First-principles data

HSE06 hybrid DFT run on Ba9In4N (space group P-1), Bi_In, site fraction 1/8 finished: DOS within ~0.4 eV of E_F = 0.788 states/eV per atom
r2SCAN meta-GGA run on HfMoN2 (space group Pnma) finished: volume per atom = 11 Å³/atom
DFT (PBEsol) run on Fe2HfSi2 (space group Pbcm), (010) surface, 3.5 Å film finished: DOS within ~0.2 eV of E_F = 0.743 states/eV per atom, spin polarization P close to the Fermi level = -21.95 %, largest local spin magnetic moment μ_spin = 1.417 Bohr magnetons
HSE06 hybrid DFT run on La2Au4Ga3Sb (space group P-4m2), neutral Ga_i, 30 atoms per supercell, pure elements as reference (remark: doubtful: it includes the strain energy of another functional's geometry) finished: ΔE_f = 1.7 eV
MS1 run on Nb3CrAl2C2 (space group P3m1), neutral Al_Nb (site 3 of 3), 32-atom supercell finished: DOS within ~0.4 eV of E_F = 0.416 states/eV per atom
DFT (PBEsol) run on Ca6ZnGa(100) slab (space group I4/mmm), 7.8-Å-thick slab finished: DOS within ~0.2 eV of E_F = 1.031 states/eV per atom
r2SCAN meta-GGA run on ScRh6Ga5 (space group C2/m), Zn_Ga (site 3 of 3), site fraction 1/15 finished: DOS within ~0.4 eV of E_F = 0.300 states/eV per atom
SOGGA run on Ti2Ni2AlBi (space group I-42d), (110) surface, 6.2 Å film finished: work function Φ = 4.1 eV
r2SCAN meta-GGA run on HgSe (space group Cmc21) finished: bulk modulus B_0 = 50 GPa [measured: HgSe (F-43m): bulk modulus 53.8 GPa]
DFT (PBEsol) run on Mn2CoAl3 (space group P4/mmm), neutral Mn-on-Al antisite (12-fold site), 24-atom cell finished: DOS within ~0.4 eV of E_F = 0.660 states/eV per atom, spin polarization P close to the Fermi level = -9.32 %, total magnetization of the cell = 19.18 Bohr magnetons, largest local spin magnetic moment μ_spin = 2.211 Bohr magnetons
HSE06 hybrid DFT run on MnFe3Co2 (space group Cmmm) (remark: doubtful: it includes the strain energy of another functional's geometry) finished: formation energy from the elements = -0.1 eV/atom
DFT-LDA run on Ta2MoN3 (space group P-6m2), neutral V_Mo, 24-atom supercell finished: DOS within ~0.4 eV of E_F = 0.327 states/eV per atom